Simulation summary

At the RPBE ΔSCF on r2SCAN+rVV10 geometries level, a Cl atom (bonded to W; Cl-W 2.26 Å; one of 2 alike) of intact adsorbed WCl5 on Ir(111), with a quarter layer of O in fcc hollows (2×2) (coverage 0.98 per nm²) (remark: its lab check passed, but had no case like this; a bond of the surface opens) shows a Cl 2p3/2 binding energy (referenced to the Fermi level, calibrated to one measured line) of 198.16 eV.